⅔ H + ⅓ Cl on Si(111) at +1% strain by r2SCAN -> ionisation potential 5.30 eV, electron affinity 4.62 eV